Calculated properties

1. Rb2AgVS4 (Fddd, orthorhombic), cell and ions relaxed in r2SCAN+rVV10: r²SCANh calculated minimum direct band gap 2.35 eV